With r2SCAN ΔSCF, we obtain for an In atom (with a share of the trapped electrons; neighbours O at 2.11, 2.24, 2.27 and 2.31 Å; nearest metal In at 2.85 Å; 1.9 Å from the defect) at an O vacancy (charge 0; the missing O was bonded to 4 In; nearest metals In at 1.9 Å, In at 2.0 Å, In at 2.6 Å, In at 2.6 Å and In at 3.6 Å) in a-InGaZnO (In:Ga:Zn = 3:1:1) (remark: not checked against measurements; a learned potential made the glass) an In 3d XPS binding energy shift vs. the mean over In atoms in the defect-free film of -0.05 eV.
Calculations on an In atom (neighbours O at 2.03, 2.13, 2.17 and 2.22 Å; H at 1.78 Å; nearest metal Zn at 3.02 Å; 1.78 Å from the defect) at an O vacancy holding two H (charge +2; as one H on metal and a hydroxyl; the missing O was bonded to 3 In; nearest metals In at 2.0 Å, In at 2.1 Å, In at 2.3 Å, Zn at 3.1 Å and In at 3.2 Å) in amorphous-phase InGaZnO4 with LAK ΔSCF on r2SCAN geometries (remark: not checked against measurements; a learned potential made the glass; without the cell's charged background, about 0.2 eV higher per unit of positive charge) yield an In 3d XPS binding energy shift vs. the mean over In atoms in the defect-free film of 0.00 eV.
With LAK ΔSCF on r2SCAN geometries, we obtain for an In atom (neighbours O at 2.09, 2.12, 2.20 and 2.20 Å; H at 1.73 Å; nearest metal In at 3.07 Å; 1.73 Å from the defect) at interstitial H (charge -1; as H on metal; nearest metals In at 1.7 Å, In at 2.0 Å, In at 3.0 Å, In at 3.1 Å and In at 3.1 Å) in amorphous-phase In2O3 (remark: not checked against measurements; a learned potential made the glass; usually not the lowest form at this charge; includes a lasting rearrangement of the glass; without the cell's charged background, about 0.2 eV higher per unit of positive charge) an In 3d XPS binding energy shift vs. the mean over In atoms in the defect-free film of 0.20 eV.
With r2SCAN ΔSCF, we obtain for an In atom (with a share of the trapped electrons; neighbours O at 2.12, 2.15, 2.18 and 2.29 Å; nearest metal Ga at 2.66 Å; 1.68 Å from the defect) at an O vacancy holding one H (charge -1; as H on metal; the missing O was bonded to 3 In and 1 Zn; nearest metals Ga at 1.6 Å, In at 1.7 Å, In at 2.4 Å, Zn at 3.0 Å and In at 3.6 Å) in a-InGaZnO (In:Ga:Zn = 2:1:1) (remark: not checked against measurements; a learned potential made the glass; metals trap two of the electrons, and in HSE06 such forms are almost never as stable as charge +1; without the cell's charged background, about 0.2 eV higher per unit of positive charge) an In 3d XPS binding energy shift vs. the mean over In atoms in the defect-free film of -0.49 eV.
Calculations on an In atom (bonded to 4 O at 2.09 to 2.15 Å and 1 F at 2.10 Å; bonded to the added F; 0.8 Å into the amorphous InGaZnO4 from the interface) at an O vacancy with added 2 F (charge 0; 1.3 Å into the amorphous InGaZnO4 from the interface) in a stack of all-amorphous SiO2-on-InGaZnO4 stack with HSE06 ΔSCF (remark: atoms' shifts narrowly missed their lab check; one small model of the interface) yield a XPS binding-energy shift of In 3d from the same atom's defect-free value of 0.41 eV.
With HSE06 ΔSCF on r2SCAN geometries, we obtain for a metal with a share of the trapped electrons at an O vacancy holding one H (charge -1; with two electrons trapped on metals) in amorphous In-Ga-Zn oxide (In:Ga:Zn = 10:1:1) (remark: not checked against measurements; a learned potential made the glass; without the cell's charged background, about 0.2 eV higher per unit of positive charge; most sites may ionize in a larger cell; some sites include a lasting rearrangement of the glass; most sites are probably less stable than at charge +1) a site-averaged In 3d CLS (11 In sites, site BE minus mean In BE in the defect-free film) of -0.48 eV, an In 3d BE shift vs. the defect-free film's In mean (lowest of 11 In sites) of -1.24 eV, an In 3d core-level binding energy shift relative to the In average in the defect-free film (maximum over 11 sites where the atom is In) of -0.07 eV, a mean In 3d core-level binding-energy shift over the 3 sites bonded to 3 O (relative to the In mean in the defect-free film) of -0.52 eV and a mean In 3d core-level binding-energy shift over the 6 sites bonded to 4 O (relative to the In mean in the defect-free film) of -0.57 eV.
Calculations on an In atom (neighbours O at 2.10, 2.11, 2.12, 2.16 and 2.32 Å; nearest metal Zn at 3.07 Å) in a-InGaZnO (In:Ga:Zn = 2:1:2) (defect-free, melt-quenched sample 1) with r2SCAN ΔSCF (remark: not checked against measurements; a learned potential made the glass) yield an In 3d XPS binding energy shift vs. the mean over In atoms in the defect-free film of -0.24 eV.
Calculations on an In atom (with a share of the trapped electrons; neighbours O at 2.15, 2.22, 2.23 and 2.36 Å; nearest metal Zn at 2.52 Å; 2.73 Å from the defect) at an O vacancy holding one H (charge -1; as H on metal; the missing O was bonded to 1 In, 1 Ga and 2 Zn; nearest metals Ga at 1.5 Å, Zn at 1.9 Å, Zn at 2.6 Å, In at 2.7 Å and Ga at 3.6 Å) in amorphous In-Ga-Zn oxide (In:Ga:Zn = 1:3:2) with LAK ΔSCF on r2SCAN geometries (remark: not checked against measurements; a learned potential made the glass; it may ionize in a larger cell; metals trap two of the electrons, and in HSE06 such forms are almost never as stable as charge +1; without the cell's charged background, about 0.2 eV higher per unit of positive charge) yield an In 3d XPS binding energy shift vs. the mean over In atoms in the defect-free film of -0.78 eV.
Calculations on an In atom (neighbours O at 2.11, 2.17, 2.23, 2.26, 2.38 and 2.61 Å; H at 1.86 Å; nearest metal Ga at 3.00 Å; 1.86 Å from the defect) at an O vacancy holding one H (charge -1; as H on metal; the missing O was bonded to 2 In and 1 Ga; nearest metals In at 1.4 Å, In at 1.9 Å, Ga at 2.2 Å, In at 3.4 Å and In at 3.4 Å) in amorphous In-Ga oxide (In:Ga = 2:1) with HSE06 ΔSCF on r2SCAN geometries (remark: not checked against measurements; a learned potential made the glass; metals trap two of the electrons, and in HSE06 such forms are almost never as stable as charge +1; without the cell's charged background, about 0.2 eV higher per unit of positive charge) yield an In 3d XPS binding energy shift vs. the mean over In atoms in the defect-free film of -0.46 eV.